3C-SiC [F-43m], La on Si's site, with the pure elements as reservoirs / r2SCAN with HSE06 band edges (remark: not converged with the cell's size; not checked against measurements) / formation energy with Fermi level in mid gap: 6.27 eV / most stable charge with Fermi level in mid gap: 0.00 e
substitutional As at the W site 5.1 Å below the Si-terminated (112) surface of tetragonal WSi2 / r2SCAN+rVV10 on rescaled rev-vdW-DF2 geometries (remark: the same calculation in rev-vdW-DF2 missed its lab check on pure metals) / substitution energy (As taken from gaseous AsH3 minus 3/2 H2, W returned to solid W): 4.33 eV
amorphous SiO2 of low density, reaction Si-O + H2O → Si-OH + H-O of one molecule with one Si-O bond, at one 1.63 Å bond picked for a low transition state, with the attacked Si bonded to 4 O, and the leaving O to 2 Si at an angle of 125° to the bond / transition-state theory on r2SCAN+rVV10 (remark: not checked against measurements; the glass is a bond-switching model; no tunnelling or back reaction) / log10 of the prefactor in s⁻¹ (including the zero-point term, 900 °C): 13.2
reaction Ir(MeCp)(cod)(g) + 9/2 chd(g) → Ir(s) + 9/2 C6H6(g) + 7 C2H4(g), chd: 1,3-cyclohexadiene, cod: 1,5-cyclooctadiene / RPBE//rev-vdW-DF2 (remark: this method missed its lab check, putting depositions too far uphill) / electronic reaction energy: -1.05 eV / reaction free energy with each gas at 1 bar (200 °C): -6.25 eV / reaction free energy with each gas at 1 bar (300 °C): -7.22 eV / reaction free energy with each gas at 1 bar (400 °C): -8.19 eV
a shorted capacitor of polar (Pca21) Hf0.5Zr0.5O2 (111) between Ru(0001) electrodes, 6 cation planes thick, ordered alloy, hcp Ru strained to fit the film, abrupt single-domain model, polarization counted from cubic fluorite, with Nb in place of all the outermost cations and 1/2 O added for each outermost cation at its top interface, at the top electrode / RPBE on r2SCAN+rVV10 geometries (remark: the same calculation in r2SCAN+rVV10 missed its lab check; includes any change in the interface's bonding) / change in the electron barrier on polarization switching (pointing away from the electrode minus toward it): -0.32 eV
monoclinic HfO2, Ti at an interstitial site (Ti_i), charge +1, spin 1/2, about Ci symmetry, nucleus: O with 4 Hf at 2.15 to 2.29 Å, 3.13 Å from the atom with the most spin, mean of 2 alike / HSE06 / net p spin on the atom (in its PAW sphere): 0.013 electrons
low-density amorphous structure of InGaZnO4 at 4.75 grams per cubic centimetre, O atom (neighbours Ga at 1.86 Å (which has 4 O), In at 2.10 Å (3 O), In at 2.19 Å (6 O); 2.96 Å from the defect) at an O vacancy holding one H (charge 0; as H on metal; the missing O was bonded to 2 In and 1 Zn; nearest metals Zn at 1.7 Å, In at 2.3 Å, In at 2.4 Å, Ga at 3.2 Å and Ga at 3.7 Å) / LAK on r2SCAN geometries (remark: a learned potential made the glass; this form is never the stable one in HSE06) / net s spin on the atom (in its PAW sphere): 0.009 electrons / net p spin on the atom (in its PAW sphere): 0.052 electrons
H-terminated Si(111) (one H per surface Si atom), etch step (*Si)3Si• + SF4(g) → (*Si)3SiF + SF3(g) (the dangling bond taking F from SF4), 1.15 nm² surface cell / HSE06-D3(BJ)//r2SCAN+rVV10 with a CCSD(T) cluster correction (remark: this method missed its lab check on barriers; semilocal DFT tends to lower or remove radicals' barriers) / activation barrier (from the adsorbed state): 0.59 eV / transition-state energy (relative to the separated reactants): 0.36 eV / overall barrier (largest rise from any state to a later one, desorption included): 0.59 eV